DFT results

At the HSE06 on r²SCAN geometries level, an O atom (bonded to 2 Ga and 1 Zn at 1.82 to 2.12 Å) in amorphous InGaZnO4 generated with a cooling rate of 270 K/ps (quenched sample no. 7, free of defects) (remark: such values missed their lab check; a learned potential made the glass) shows a ¹⁷O quadrupole coupling constant (C_Q) of 5.36 MHz.